formula  space group  method  result
zirconium titanium nitride Zr3TiN4  R-3m  r²SCAN  ρ 6.86 g/cm^3; energy above the lowest-energy combination of other phases 48 meV per atom; cohesion energy 7.02 eV/atom; total DOS at the Fermi energy 0.34 per eV per atom
boron subarsenide  Pmna  r2SCAN+rVV10  formation energy from the elements -0.04 eV/atom